We ran r²SCAN+U on orthorhombic TiVO4 (Pmc21) and found that its site magnetic moment (max.) is 0.79 μ_B, its volume magnetization μ_0M is 0.18 T and its min(E_non-FM) − E_FM is 1 meV per magnetic atom.

We ran r2SCAN on CaFeO2Cl (C2/m) and found that its site magnetic moment (max.) is 3.67 μ_B, its volume magnetization μ_0M is 0.00 T and its min(E_non-FM) − E_FM is -177 meV per magnetic atom.

We ran r2SCAN on tetragonal CoCuGa3 (P4mm) and found that its site magnetic moment (max.) is 0.70 μ_B, its volume magnetization μ_0M is 0.00 T, its modulus of the electron spin polarization P(E_F) is 0.0 % and its min(E_non-FM) − E_FM is -2 meV per magnetic atom.

When orthorhombic MnVI6 (Fdd2) is calculated with r²SCAN+rVV10, the site magnetic moment (max.) is 4.13 μ_B, the volume magnetization μ_0M is 0.25 T, the modulus of the electron spin polarization P(E_F) is 100 % and the min(E_non-FM) − E_FM is 7 meV per magnetic atom.

We ran r²SCAN+D4 on hexagonal ordered Li3MoI4.5Br1.5 (P-62m) and found that its site magnetic moment (max.) is 1.89 μ_B, its volume magnetization μ_0M is 0.00 T and its min(E_non-FM) − E_FM is -480.7 meV per magnetic atom.

We ran r²SCAN+rVV10 on trigonal RbMn3CrO8 (P-3m1) and found that its site magnetic moment (max.) is 2.57 μ_B, its volume magnetization μ_0M is 0.00 T and its min(E_non-FM) − E_FM is -5 meV per magnetic atom.

We ran r2SCAN on trigonal Co7Mo9N16 (P-3m1) (remark: the magnetic order is undecided) and found that its site magnetic moment (max.) is 2.24 μ_B, its volume magnetization μ_0M is 0.15 T and its modulus of the electron spin polarization P(E_F) is 31 %.

We ran r2SCAN on SrCrAs (P63/mmc) and found that its site magnetic moment (max.) is 3.87 μ_B, its volume magnetization μ_0M is 0.00 T, its modulus of the electron spin polarization P(E_F) is 0.0 % and its min(E_non-FM) − E_FM is -17 meV per magnetic atom.